| Compound | Symmetry | System | Functional | Onset of strong absorption (10 per μm) [eV] | Reflectance at 589 nm [%] | Refractive index at 589 nm | Extinction coefficient at 589 nm | Refractive index at 193 nm | Extinction coefficient at 193 nm |
|---|---|---|---|---|---|---|---|---|---|
| AsO8Sc2V | Amm2 | +0.75% biaxial strain in the (001) plane | evGW0@r2SCAN | 6.788 | 8.742 | 1.840 | 0.000 | 2.338 | 0.020 |
| Ag2BaSSe3Sn | Cm | - | r²SCAN | 1.991 | 27.82 | 3.097 | 0.613 | 2.039 | 1.782 |